Simulation summary

We ran transition-state theory on r2SCAN+rVV10 on bis(ethylbenzene)molybdenum adsorbed on a full inhibitor layer of (dimethylamino)trimethylsilane (bound by SiMe3(NMe2) + H* → SiC3H9* + C2H7N; 2.8 per nm²) on amorphous SiO2 with 4.1 OH per nm² (1.45 nm² cell) (remark: not checked against measurements; one patch of a glass that a learned potential made; the slab has a lower form; with estimated vibrations) and found that its Arrhenius activation energy of molecular desorption at 250 °C is 0.61 eV, its log10 of the frequency factor for molecular desorption in s⁻¹ at 250 °C is 18.4, its 150 °C rate constant for desorption as the intact molecule, as log10(k/s⁻¹) is 11.2 and its 250 °C rate constant for desorption as the intact molecule, as log10(k/s⁻¹) is 12.6.